Calculated properties

OH-terminated α-cristobalite SiO2(101) with 4.9 single Si-OH groups per nm², band of the Si-O stretch of OH bonded to Hf and Si (one mode per cell) at the reacting site before the step O-HfCl3* + H2O → O-HfCl2(OH)* + HCl (earlier: HfCl4 binds at O-H and loses Cl as HCl), 1.6 nm² per periodic cell
functional: r2SCAN+rVV10
remark: such values missed their lab check in r2SCAN+rVV10; less sure, as it couples to atoms that were held
harmonic wavenumber: 829 cm-1
harmonic wavenumber with D in place of H: 809 cm-1

MeOH adsorbed on InP(100)-(2×2), ending in P dimers with one H each, coverage 0.72 per nm², intact
functional: r2SCAN+rVV10
remark: not checked against measurements
adsorption energy (negative if bound): -0.51 eV

unsupported 6-cation-layer Hf0.5Zr0.5O2 (-111) slab cleaved from the monoclinic P21/c phase, Hf and Zr in alternate planes, bare, doped with 1 Ce for Hf per 44 Å² cell, dopants in the second cation layer
functional: r2SCAN+rVV10
remark: not checked against measurements
solution energy (taking up fluorite CeO2 and giving off monoclinic HfO2): 0.880 eV per Ce
change on doping in the vacuum-level step (face near the dopants minus far face): -0.04 eV

OH-terminated a-InGaZnO4, reconstructed, then dosed with HCl at 1.7 nm⁻², recoil ejection of GaCl from the surface, E_recoil = 9.045 eV applied to GaCl as a whole along the outward surface normal, 3 Ga-O surface bonds, Ga 1.71 Å below the topmost atom, 1.16 nm² cell, 0 K, single trajectory, desorbing fragment = kicked atoms and any ligands dragged along, minus those lost
functional: r2SCAN molecular dynamics
remark: may be off, as the trajectory didn't conserve energy well; a learned potential made the glass
force pulling the departing fragment back (at 13.3 fs): 3.68 eV/Å
force pulling the departing fragment back (at 26.8 fs): 4.94 eV/Å
force pulling the departing fragment back (at 44.8 fs): 4.10 eV/Å
force pulling the departing fragment back (at 68.8 fs): 2.29 eV/Å
force pulling the departing fragment back (at 100.3 fs): 0.59 eV/Å
force pulling the departing fragment back (at 139.3 fs): 0.59 eV/Å

a free-standing (011) film of 12 cation layers cut from polar orthorhombic (Pca21) ZrO2, polar axis c, with 3 H2O taken up on each face and 1 × (H⁺ taken off on the positive face and H⁺ added on the negative face) per 38 Å² cell
functional: r2SCAN+rVV10
remark: not checked against measurements
mean bond length of O bound to 2 cations (at the polarization's positive face): 2.01 Å
mean Bader charge of O bound to 2 cations (at the polarization's positive face): -1.28 e

dangling bond of O3≡Si• type near the SiO2/Si0.5Ge0.5(001) interface (Si0.5Ge0.5 strained to Si), 3.6 Å into the amorphous SiO2 from interface 2, total charge 0, reaction: Si-H + HF → Si-F + H2
functional: r²SCAN
remark: one path at one site in one model; the reactants have a lower arrangement; only H's modes are counted; not checked against measurements
zero-point correction to the forward barrier (with hydrogen): -0.141 eV
zero-point correction to the forward barrier (with deuterium): -0.099 eV
zero-point correction to the reverse barrier (with hydrogen): 0.081 eV
zero-point correction to the reverse barrier (with deuterium): 0.058 eV
zero-point correction to the reaction energy (with hydrogen): -0.222 eV
zero-point correction to the reaction energy (with deuterium): -0.157 eV

gaseous Al(NMe3), name: (trimethylamine)aluminium
functional: G0W0@ωB97X-D3(BJ)//ωB97X-D3(BJ)
remark: not checked against measurements
binding energy of occupied level 1 (counted from the highest, with levels of like energy grouped): 4.8 eV
binding energy of occupied level 2 (counted from the highest, with levels of like energy grouped): 7.8 eV
binding energy of occupied level 3 (counted from the highest, with levels of like energy grouped): 8.6 eV
binding energy of occupied level 4 (counted from the highest, with levels of like energy grouped): 11.4 eV
binding energy of occupied level 5 (counted from the highest, with levels of like energy grouped): 11.6 eV
binding energy of occupied level 6 (counted from the highest, with levels of like energy grouped): 13.8 eV

O_i defect in amorphous In-Ga oxide, cation ratio In:Ga = 2:1
functional: HSE06 (relaxed in HSE06)
remark: a learned potential made the glass; not checked against measurements; it may sooner change its charge at most sites; a lower hop is often missed
standard deviation over sites of the lowest single-hop barrier (charge 0, the O-O bond passes to another pair of O): 0.30 eV

amorphous ternary oxide containing indium and zinc in a mole ratio of 1 to 2, Zn atom (with a share of the trapped electrons; neighbours O at 1.92 and 1.98 Å; nearest metal Zn at 2.40 Å; 2.07 Å from the defect) at an O vacancy holding one H (charge -1; as H on metal; the missing O was bonded to 1 In and 3 Zn; nearest metals Zn at 1.9 Å, Zn at 2.1 Å, In at 2.3 Å, Zn at 2.4 Å and Zn at 2.8 Å)
functional: LAK ΔSCF on r2SCAN geometries
remark: not checked against measurements; a learned potential made the glass; it may ionize in a larger cell; metals trap two of the electrons, and in HSE06 such forms are almost never as stable as charge +1; without the cell's charged background, about 0.2 eV higher per unit of positive charge
core-level Zn 2p binding-energy shift (relative to its element's mean in the defect-free film): -0.10 eV

zinc sulfide (ZnS) (F-43m), Cd_Zn at the (111) intrinsic stacking fault, defect charge of 0
functional: HSE06 on r2SCAN geometries
remark: not checked against measurements
segregation energy (on the site nearest the fault plane, negative if bound): -0.016 eV

surface reaction TaCl(a) → Ta(a) + Cl(a) over Si-terminated TaSi2(10-12) precovered by Si at 15.7 per nm², slab cell with a surface area of 1.53 nm²
functional: RPBE//rev-vdW-DF2
remark: the surface itself rearranges; the layer rearranges into a lower form than its reference; an adsorbed state may be short-lived; the layer has a lower arrangement that the search missed; the layer rearranges into a higher form than its reference, and a lower one may exist; the layer is metastable; only an estimate, as no saddle converged; the top lies below the separated reactants or products
reverse activation barrier from the separately adsorbed products: -0.06 eV

C (Fd-3m), Mg on C's site next to N on C's site, in its lowest form at each charge
functional: DD-r2SCAN
transition level above valence band (0/-1): 2.28 eV
pressure coefficient of the transition level's height above the valence band (0/-1): 1 meV/GPa
pressure coefficient of the transition level's depth below the conduction band (0/-1): 4 meV/GPa

a shorted capacitor of polar (Pca21) Hf0.5Zr0.5O2 (111) between Ru(0001) electrodes, 6 cation planes thick, ordered alloy, hcp Ru strained to fit the film, abrupt single-domain model, polarization counted from cubic fluorite, with Mo in place of all the outermost cations and 1 O added for each outermost cation at its top interface, polarized away from the top interface, planes counted from the interface that the polarization points away from
functional: r2SCAN+rVV10
remark: not checked against measurements
density of states at the Fermi level in cation plane 1: 0.51 per eV per cation
density of states at the Fermi level in cation plane 2: 0.013 per eV per cation
density of states at the Fermi level in cation plane 3: 0.00042 per eV per cation
density of states at the Fermi level in cation plane 4: 0.00029 per eV per cation
density of states at the Fermi level in cation plane 5: 0.0050 per eV per cation
density of states at the Fermi level in cation plane 6: 0.11 per eV per cation

amorphous In-Ga-Zn-O (In:Ga:Zn = 2:1:3), Ga atom (bonded to 4 O; 3.83 Å from the defect) at interstitial H (charge +1; as a hydroxyl; nearest metals Zn at 2.3 Å, Ga at 2.5 Å, Ga at 2.6 Å, In at 2.6 Å and In at 2.9 Å)
functional: r²SCAN
remark: such values missed their lab check; a learned potential made the glass
quadrupole coupling C_Q of ⁷¹Ga: -22.1 MHz
field-gradient asymmetry η: 0.87

oxidation of the Si-Si linkage in Si(OH)3-SiH2OH (a molecular model of silicon) in aqueous media with H2O2 as the oxidant, microsolvated by 3 additional H2O, c(etchant) = 1 mol/L, oxidation in multiple steps
functional: ωB97M-V/SMD//B3LYP-D4
remark: this method missed its lab check
electronic energy of the reactant complex relative to the separated reactants: -55.0 kJ/mol
electronic energy of the first transition state relative to the separated reactants (Si-O forms and 2 H transfers): 12.4 kJ/mol
electronic energy of the first intermediate relative to the separated reactants (adduct): 0.0 kJ/mol
electronic energy of the second transition state relative to the separated reactants (H transfer): 0.5 kJ/mol
electronic energy of the second intermediate relative to the separated reactants (adduct): -16.5 kJ/mol
electronic energy of the third transition state relative to the separated reactants (Si-O forms, Si-Si breaks, O-O breaks and 2 H transfers): 30.7 kJ/mol

bare cubic TaN(100), distorted, surface N atom (bonded to 4 Ta, and to Si of the adsorbate; 0.2 Å above the adsorbate-free surface's top heavy atom) beside intact adsorbed trisilylamine, coverage 0.65 per nm²
functional: r2SCAN ΔSCF on r2SCAN+rVV10 geometries
remark: its lab check passed, but had no case like this; the thin slab distorts; the surface is metastable, as it has a lower form; the slab is probably too thin, so it may be 0.4 eV off; at best metastable, as a reacted form is lower; a bond of the surface opens
core-level N 1s binding energy (from the Fermi level, calibrated to one measured line): 397.90 eV
core-level N 1s binding-energy shift (relative to the substrate's own line): -0.52 eV
initial-state part of the N 1s shift (relative to the substrate's own line): -0.73 eV
final-state (screening) part of the N 1s shift (relative to the substrate's own line): 0.21 eV

amorphous ternary oxide containing indium and zinc in a mole ratio of 1 to 5, Zn atom (neighbours O at 1.89, 1.90 and 1.91 Å; nearest metal Zn at 2.85 Å; 3.72 Å from the defect) at an O vacancy (charge +2; the missing O was bonded to 1 In and 3 Zn; nearest metals Zn at 1.7 Å, Zn at 1.9 Å, Zn at 2.5 Å, In at 2.7 Å and Zn at 3.3 Å)
functional: r²SCAN
remark: not checked against measurements; a learned potential made the glass; includes a lasting rearrangement of the glass; without the cell's charged background, about 0.2 eV higher per unit of positive charge; with the core hole its sign may differ
initial-state Zn 1s binding-energy shift (relative to its element's mean in the defect-free film): 1.02 eV
initial-state Zn 1s binding-energy shift (relative to the same atom without the defect): 0.93 eV

titanium disilicide (TiSi2) (Fddd), Y in solid solution, element-rich limits at μi = μi(pure element) or where a vacancy formation energy reaches zero, other compounds neglected
functional: PBEsol on r2SCAN geometries
remark: the same calculation in r2SCAN missed its lab check; this route is in doubt
equilibrium activation energy of diffusion by Ti vacancies, from its most stable site (Ti-rich): 8.64 eV
equilibrium activation energy of diffusion by Ti vacancies, from its most stable site (Si-rich): 5.93 eV

gas-phase oxidative addition Rh(C2H4)(acac) + GeH4 → RhH(C2H4)(GeH3)(acac), acac = pentane-2,4-dionate, acac: acetylacetonate
functional: PBE0-D3(BJ)//ωB97X-D3(BJ)
remark: the same calculation in ωB97M-V missed its lab check on transition metals' reaction enthalpies; the bond is only partly broken in the product
reaction enthalpy at 298 K: -147.3 kJ/mol

4H-silicon carbide (P63mc), Re_Si center, 4H polytype, charge -1, on the Si site with 4 C at 1.89 to 1.90 Å, atom: C with 3 Si at 1.86 Å and 1 Re at 2.03 Å, 2.0 Å from the defect
functional: r2SCAN ΔSCF
remark: such values missed their lab check
core-level C 1s binding-energy shift (relative to the same site in the perfect crystal): -0.70 eV
core-level C 1s binding-energy shift (relative to the mean over C's sites in the perfect crystal): -0.67 eV
initial-state part of the C 1s shift (relative to the same site in the perfect crystal): -0.48 eV
final-state (screening) part of the C 1s shift (relative to the same site in the perfect crystal): -0.22 eV

hafnon (hafnium silicate), F_O–N_O complex, charge -1, spin 1/2, about Cs symmetry, nucleus: N with 1 Si at 1.63 Å and 2 Hf at 2.06 to 2.08 Å, part of the defect, 1.63 Å from the atom with the most spin
functional: DD-PBE0 on HSE06 geometries
remark: this charge is never the stable one
isotropic ¹⁴N hyperfine coupling a: 21.1 MHz
axial ¹⁴N hyperfine coupling b (A∥ = a + 2b): 3.80 MHz
quadrupole coupling eQVzz/h of ¹⁴N: 0.53 MHz
net spin on the atom (in its Voronoi cell): 0.066 electrons

hydroxylated monoclinic HfO2(-111), with 2.3 terminal OH and 2.3 bridging OH per nm², reaction O-H* + Cu(dmap)2 → O-Cu(dmap)* + Hdmap (first ligand exchange; dmap = 1-dimethylamino-2-propoxo), 1.31 nm² cell
functional: r2SCAN+rVV10
remark: this method missed its lab check on barriers
activation barrier (from the adsorbed state): 0.22 eV
transition-state energy (relative to the separated reactants): -1.98 eV
reverse barrier (from the adsorbed products): 0.60 eV

tantalum (Ta) (Im-3m), Ti randomly substituted for Ta, c = 6.0/100 per lattice site
functional: r2SCAN on PBEsol geometries
density of states at the Fermi level: 1.2 states/(eV atom)

a regular Al-O bond near the interface of Al2O3 on GaN(0001), 1.1 Å into the amorphous Al2O3 from interface 2, the N face, (000-1), of GaN against Al2O3, total charge 0, reaction: among the atoms of Al-O + HF, a step that breaks Al-O and O-H and forms Al-O and O-H
functional: r²SCAN
remark: one path at one site in one model; a more direct path may be much lower; more than one step, with one saddle converged; not checked against measurements
energy of the transition state relative to the neutral site alone and HF in the gas: 2.24 eV

gas-phase reaction Hf(hmds)(OMe)3 → Hf(OMe)3 + hmds, hmds: bis(trimethylsilyl)amido
functional: a collision-limit estimate on PBE0-D3(BJ)
remark: not checked against measurements
log10 of an upper bound on the high-pressure rate constant in s⁻¹ (200 °C): -28.6
log10 of an upper bound on the high-pressure rate constant in s⁻¹ (300 °C): -19.9
log10 of an upper bound on the high-pressure rate constant in s⁻¹ (400 °C): -13.8

amorphous ternary oxide containing gallium and zinc in a mole ratio of 1 to 1, O atom (neighbours Ga at 1.82 Å (which has 4 O), Ga at 1.90 Å (3 O), Zn at 1.96 Å (4 O); 3.5 Å from the defect) at an O vacancy (charge 0; the missing O was bonded to 3 Ga; nearest metals Ga at 1.5 Å, Ga at 1.9 Å, Ga at 2.1 Å, Zn at 3.2 Å and Zn at 3.6 Å)
functional: HSE06 on r2SCAN geometries
remark: such values missed their lab check; a learned potential made the glass; includes a lasting rearrangement of the glass
quadrupole coupling C_Q of ¹⁷O: 5.17 MHz
field-gradient asymmetry η: 0.63

iridium (Ir) (Fm-3m), Mn impurity on the (111) surface, Mn substituting for a surface-layer Ir atom at the foot of the close-packed B-type step (triangular microfacet) on unreconstructed vicinal (332), terrace width 12.5 Å, one Mn per 8.1 Å of step
functional: r2SCAN+rVV10 on rescaled PBEsol geometries
magnetic moment of Mn: 3.6 μB

O_i defect in amorphous In-Ga oxide, cation ratio In:Ga = 1:5, site whose q = 0 relaxed structure is a peroxide, cation distances 2.00 Å (Ga) and 2.02 Å (Ga) for one O, 1.86 Å (Ga) and 2.52 Å (In) for the other
functional: HISS
remark: a learned potential made the glass; not checked against measurements, and a related check on crystals missed; a single hole may be bound too weakly; one site in one model; includes a lasting rearrangement of the glass
effective correlation energy U: -1.68 eV

amorphous ternary oxide containing gallium and zinc in a mole ratio of 1 to 2, O atom (of a hydroxyl; neighbours Zn at 2.01 Å (which has 4 O), Zn at 2.04 Å (4 O), Zn at 2.05 Å (4 O); H at 0.969 Å; 0.97 Å from the defect) at interstitial H (charge +1; as a hydroxyl; nearest metals Zn at 2.4 Å, Zn at 2.5 Å, Zn at 2.6 Å, Zn at 3.2 Å and Zn at 3.2 Å)
functional: r²SCAN
remark: such values missed their lab check; a learned potential made the glass
quadrupole coupling C_Q of ¹⁷O: -6.25 MHz
field-gradient asymmetry η: 0.48

bare (10-10) surface of AlN, ordered monolayer of the amine C12H27N (R-NH2 → RNH2*, R = dodecyl), Γ = 3.24 molecules nm⁻², 1/cell
functional: r2SCAN+rVV10 on rev-vdW-DF2 geometries
remark: this kind of calculation missed its lab check; such changes were mostly too negative; protons moved, so the layer isn't quite the equation's product
change in work function on coating (the step in the vacuum level, with no band bending): -0.33 eV

bare Ru(0001) slab, surface Ru atom (bonded to 9 Ru, and to N and Zr of the adsorbate; 0.1 Å above the adsorbate-free surface's top heavy atom) beside intact adsorbed ZrCp(NMe2)3, coverage = 0.99/nm2
functional: PBEsol ΔSCF on r2SCAN+rVV10 geometries
remark: its lab check passed, but had no case like this; partly dissociated, with a bond stretched by over 18%
core-level Ru 3d5/2 binding energy (from the Fermi level, calibrated to one measured line): 279.82 eV
core-level Ru 3d5/2 binding-energy shift (relative to the substrate's own line): -0.17 eV

ordered AlSb0.5As0.5 (P-4m2), Ni_Al center, ordered alloy
functional: r2SCAN+rVV10 with HSE06 band edges
remark: this method missed its lab check on levels
zero phonon line (electron capture at charge 0): 0.78 eV
relaxation energy (electron capture at charge 0): 0.17 eV
mean phonon energy (electron capture at charge 0): 32 meV
lower bound on the Huang Rhys factor (electron capture at charge 0): 5.3
classical barrier to nonradiative capture (electron capture at charge 0): 0.54 eV
emission width at 300 K (electron capture at charge 0): 0.23 eV